Simulation summary

compound & case & functional & remark & result \\
\hline
polar o-Hf$_{0.5}$Zr$_{0.5}$O$_2$ with 18.8% of the cations replaced by Sb and 4.69% of the O sites left vacant as compensation & stress-free, one Hf$_{13}$Zr$_{13}$Sb$_6$O$_{61}$ SQS, monodomain, 1 = long axis, 3 = polarization direction with fluorite as the nonpolar reference & r2SCAN & not checked against measurements; uncertain, as one strain is very soft & piezoelectric constant d33 -1.3 pm/V; piezoelectric constant d31 -7.2 pm/V; piezoelectric constant d32 -2.3 pm/V; piezoelectric constant d15 -11.4 pm/V; piezoelectric constant d24 4.9 pm/V \\
wurtzite Al$_{0.83}$Sc$_{0.17}$N containing 8.33 at.% lutetium relative to total cations & cell and ions relaxed to zero stress, one Al$_{36}$Sc$_8$Lu$_4$N$_{48}$ SQS cell, single ferroelectric domain & r2SCAN & the same calculation in r2SCAN+rVV10 missed its lab check & piezoelectric constant d33 13.5 pm/V; piezoelectric constant d31 -5.1 pm/V; piezoelectric constant d15 -2.6 pm/V; piezoelectric constant d33,f of a clamped film (along c) 8.34 pm/V \\
polar orthorhombic (Pca21) Hf0.5Zr0.5O2 with Mn on 6.25% of the cation sites and compensating vacancies on 3.12% of the O sites & stress-free, one quasi-random Hf15Zr15Mn2O62 cell, single domain, axis 1 the long one and 3 along the polarization as counted from fluorite & r2SCAN & not checked against measurements & piezoelectric constant d33 -1.0 pm/V; piezoelectric constant d31 -3.0 pm/V; piezoelectric constant d32 -2.7 pm/V; piezoelectric constant d15 -2.9 pm/V; piezoelectric constant d24 7.5 pm/V; piezoelectric constant d33,f of a clamped film (along c) -2.72 pm/V \\
Pca2_1 ZrO$_2$:(Y,Ge) with 6.25% Y and 3.12% Ge on the cation sublattice and 1.56% charge-compensating V_O on the O sublattice & stress-free, one Zr$_{29}$Y$_2$GeO$_{63}$ SQS, monodomain, 1 = long axis, 3 = polarization direction with fluorite as the nonpolar reference & HSE06 & not checked against measurements; functionals disagree widely & piezoelectric constant d33 -0.3 pm/V; piezoelectric constant d33,f of a clamped film (along c) -1.83 pm/V \\
wurtzite GaN with 25% Zn and 25% Hf on the cation sublattice & cell and ions relaxed to zero stress, one Ga$_{24}$Zn$_{12}$Hf$_{12}$N$_{48}$ SQS cell, single ferroelectric domain & r2SCAN+rVV10 & this method missed its lab check & piezoelectric constant d33 21.4 pm/V; piezoelectric constant d31 -7.7 pm/V; piezoelectric constant d15 -3.8 pm/V; piezoelectric constant d33,f of a clamped film (along c) 12.22 pm/V \\
wurtzite GaN with 12.5% Li and 12.5% P on the cation sublattice & cell and ions relaxed to zero stress, one Ga$_{36}$Li$_6$P$_6$N$_{48}$ SQS cell, single ferroelectric domain & PBEsol & the same calculation in r2SCAN+rVV10 missed its lab check & piezoelectric constant d33 1.9 pm/V; piezoelectric constant d31 -1.3 pm/V; piezoelectric constant d15 -3.2 pm/V; piezoelectric constant d33,f of a clamped film (along c) 1.20 pm/V \\
polar orthorhombic (Pca21) Hf$_{0.25}$Zr$_{0.75}$O$_2$ & stress-free, one Zr$_{24}$Hf$_8$O$_{64}$ SQS, monodomain, 1 = long axis, 3 = polarization direction with fluorite as the nonpolar reference & PBEsol & not checked against measurements & piezoelectric constant d33 -2.4 pm/V; piezoelectric constant d31 -2.3 pm/V; piezoelectric constant d32 -2.7 pm/V; piezoelectric constant d15 -2.9 pm/V; piezoelectric constant d24 9.0 pm/V; piezoelectric constant d33,f of a clamped film (along c) -4.05 pm/V \\
wurtzite ZnO containing 16.7 at.% beryllium relative to total cations & cell and ions relaxed to zero stress, one Zn$_{40}$Be$_8$O$_{48}$ SQS cell, single ferroelectric domain & LDA & the same calculation in r2SCAN+rVV10 missed its lab check & piezoelectric constant d33 8.9 pm/V; piezoelectric constant d31 -4.6 pm/V; piezoelectric constant d15 -10.4 pm/V; piezoelectric constant d33,f of a clamped film (along c) 4.64 pm/V \\
Pca2_1 HfO$_2$:(Y,Ti) with 12.5% Y and 6.25% Ti on the cation sublattice and 3.12% charge-compensating V_O on the O sublattice & stress-free, one Hf$_{26}$Y$_4$Ti$_2$O$_{62}$ SQS, monodomain, 1 = long axis, 3 = polarization direction with fluorite as the nonpolar reference & LDA & not checked against measurements; the polar phase is strongly distorted & piezoelectric constant d33 -1.3 pm/V; piezoelectric constant d31 0.0 pm/V; piezoelectric constant d32 -1.0 pm/V; piezoelectric constant d15 1.1 pm/V; piezoelectric constant d24 10.3 pm/V; piezoelectric constant d33,f of a clamped film (along c) -1.62 pm/V \\
polar o-ZrO$_2$ co-doped on the cation sublattice with Sc (12.5%) and Ta (12.5%) & stress-free, one Zr$_{24}$Sc$_4$Ta$_4$O$_{64}$ SQS, monodomain, 1 = long axis, 3 = polarization direction with fluorite as the nonpolar reference & HSE06 & not checked against measurements & piezoelectric constant d33 -1.8 pm/V; piezoelectric constant d31 -6.9 pm/V; piezoelectric constant d32 -2.2 pm/V; piezoelectric constant d15 -5.7 pm/V; piezoelectric constant d24 6.7 pm/V; piezoelectric constant d33,f of a clamped film (along c) -3.92 pm/V \\
Al$_{0.67}$Sc$_{0.33}$N in the wurtzite structure with 2.08% C and 2.08% O anion substitution & cell and ions relaxed to zero stress, one Al$_{32}$Sc$_{16}$CN$_{46}$O SQS cell, single ferroelectric domain & r2SCAN+rVV10 & this method missed its lab check & piezoelectric constant d33 21.9 pm/V; piezoelectric constant d31 -7.8 pm/V; piezoelectric constant d15 -2.3 pm/V; piezoelectric constant d33,f of a clamped film (along c) 12.06 pm/V \\
wurtzite GaN with 4.17% Li and 8.33% Ti on the cation sublattice & cell and ions relaxed to zero stress, one Ga$_{42}$Ti$_4$Li$_2$N$_{48}$ SQS cell, single ferroelectric domain & r2SCAN & the same calculation in r2SCAN+rVV10 missed its lab check & piezoelectric constant d33 3.0 pm/V; piezoelectric constant d31 -1.4 pm/V; piezoelectric constant d15 -2.7 pm/V; piezoelectric constant d33,f of a clamped film (along c) 2.17 pm/V \\
polar orthorhombic (Pca21) Hf0.5Zr0.5O2 with Se on 3.12% of the anion sites & stress-free, one Hf$_{16}$Zr$_{16}$O$_{62}$Se$_2$ SQS, monodomain, 1 = long axis, 3 = polarization direction with fluorite as the nonpolar reference & HSE06 & not checked against measurements & piezoelectric constant d33 -2.2 pm/V; piezoelectric constant d31 -2.3 pm/V; piezoelectric constant d32 -4.3 pm/V; piezoelectric constant d15 -4.0 pm/V; piezoelectric constant d24 8.8 pm/V; piezoelectric constant d33,f of a clamped film (along c) -4.33 pm/V \\
polar orthorhombic (Pca21) ZrO2 with Si on 6.25% of the cation sites, with the dopants filling adjacent cation planes in turn, normal to the polar phase's c axis & stress-free, Zr30Si2O64 cell, single domain, axis 1 the long one and 3 along the polarization as counted from fluorite & r2SCAN+rVV10 & not checked against measurements & piezoelectric constant d33 -2.5 pm/V; piezoelectric constant d31 -2.5 pm/V; piezoelectric constant d32 -4.4 pm/V; piezoelectric constant d15 -3.9 pm/V; piezoelectric constant d24 10.4 pm/V; piezoelectric constant d33,f of a clamped film (along c) -4.59 pm/V \\
polar Pca2₁ phase of Hf$_{0.5}$Zr$_{0.5}$O$_2$ with 6.25 cat.% Ce & stress-free, one Hf$_{15}$Zr$_{15}$Ce$_2$O$_{64}$ SQS, monodomain, 1 = long axis, 3 = polarization direction with fluorite as the nonpolar reference & LDA & not checked against measurements & piezoelectric constant d33 -3.4 pm/V; piezoelectric constant d31 -0.8 pm/V; piezoelectric constant d32 -2.3 pm/V; piezoelectric constant d15 -1.3 pm/V; piezoelectric constant d24 8.5 pm/V; piezoelectric constant d33,f of a clamped film (along c) -4.54 pm/V \\
wurtzite AlN with 12.5% In and 12.5% La on the cation sublattice & cell and ions relaxed to zero stress, one Al$_{36}$In$_6$La$_6$N$_{48}$ SQS cell, single ferroelectric domain & LDA & the same calculation in r2SCAN+rVV10 missed its lab check & piezoelectric constant d33 8.9 pm/V; piezoelectric constant d31 -4.0 pm/V; piezoelectric constant d15 -7.6 pm/V; piezoelectric constant d33,f of a clamped film (along c) 5.85 pm/V \\